Computed values

1. Bi2Ga2Te5 [P-3m1], temperature: 300: Boltzmann equation in r2SCAN+D4 average lattice thermal conductivity at 300 K from the Boltzmann transport equation with r2SCAN 2.93 W m⁻¹ K⁻¹
2. orthorhombic SrMgIn [Pnma]: r2SCAN mass density 4.11 g/cm³, energy relative to competing phases 9 meV/atom, cohesive energy per atom 2.39 eV atom⁻¹, density of states at the Fermi energy 0.70 per eV per atom
3. Sr4NiAg [Pmc21]: r2SCAN formation enthalpy -0.06 eV atom⁻¹
4. D022 TaPt3 [I4/mmm]: r2SCAN+rVV10 net magnetization 0.00 μB/atom
5. tetragonal YSc6Os3 [P4/mmm]: r2SCAN net magnetization 0.00 μB/atom
6. monoclinic TaOI3 (tantalum oxide triiodide) [C2/m]: r2SCAN, of the electrons alone, at long wavelengths double refraction 0.045, RI 2.479
7. SrBeI4 [I41/a]: r2SCAN+rVV10 electron DOS mass 1.80 m_0, electron effective mass in the lightest direction 0.54 m_0, electron effective mass in the heaviest direction 1.40 m_0, vertical energy gap from the conduction band edge to the next band up 0.71 eV, hole DOS mass 3.82 m_0, minimum eigenvalue of the hole effective-mass tensor 1.35 m_0
8. monoclinic Dy2Sc3S6 [C2/m]: r2SCAN mean atomic volume 20.6 Å^3/atom